Within harmonic transition-state theory on RPBE//rev-vdW-DF2, the reaction MoOCl4* → MoCl4* + O* on Mo(321) precovered with 7.2 Cl per nm² (1.11 nm² cell) (remark: the layer rearranges into a higher form than its reference, and a lower one may exist; an adsorbed state may be short-lived; it may split as it lands; further bonds break past the saddle) is found to have a log10 of the reverse rate coefficient in s⁻¹ per surface site at 300 °C, for unit coverages of the reacting species of -0.7. Within harmonic transition-state theory on r2SCAN+rVV10//rev-vdW-DF2, the reaction Ru(Cp)* + O* → Ru(cyclo[CCHCHCHCH])* + OH* on Ru(0001) (remark: the same calculation in rev-vdW-DF2 missed its lab check on barriers; an adsorbate's ring lies on the surface, and has nearly left its metal) is found to have a log10 of the reverse rate coefficient in s⁻¹ per surface site at 300 °C, for unit coverages of the reacting species of 1.6. Within harmonic transition-state theory on r2SCAN+rVV10//rev-vdW-DF2, the reaction Hf(MeCp)2N* → Hf(MeCp)2* + N* on Hf/N-terminated HfN(100) (remark: the same calculation in rev-vdW-DF2 missed its lab check on barriers; the barrier may be far too high, as the path may not begin at the reactant's lowest pose) is found to have a log10 of the reverse rate coefficient in s⁻¹ per surface site at 300 °C, for unit coverages of the reacting species of 8.7. Within harmonic transition-state theory on optB88-vdW//rev-vdW-DF2, the reaction Ir(MeCp)(cod)* → Ir(cyclo[CCH2CH2CHCHCH2CH2CH])(MeCp)* + H* on Ir(111) precovered with 3.7 N per nm² (1.61 nm² cell, cod: 1,5-cyclooctadiene) (remark: the same calculation in rev-vdW-DF2 missed its lab check on clean surfaces' barriers; an adsorbate's ring lies on the surface, and has nearly left its metal) is found to have a log10 of the reverse rate coefficient in s⁻¹ per surface site at 300 °C, for unit coverages of the reacting species of -5.1. Within harmonic transition-state theory on optB88-vdW//rev-vdW-DF2, H2O2* → OOH* + H* on Rh(111) at a MeCp precoverage of 1.9 nm⁻² (1.57 nm² cell) (remark: the same calculation in rev-vdW-DF2 missed its lab check on clean surfaces' barriers; an adsorbed state may be short-lived) is found to have a log10 of the reverse rate coefficient in s⁻¹ per surface site at 300 °C, for unit coverages of the reacting species of 6.0. Within harmonic transition-state theory on RPBE//rev-vdW-DF2, the reaction Ru(chd)(CO)3* → Ru(cyclo[CH2CHCHCHCHCH])(CO)3* + H* on Al/Ru-terminated RuAl(110) (chd: 1,3-cyclohexadiene) (remark: a ligand is bound by another atom than usual; the barrier may be far too high, as the path may not begin at the reactant's lowest pose) is found to have a log10 of the reverse rate coefficient in s⁻¹ per surface site at 300 °C, for unit coverages of the reacting species of 1.2.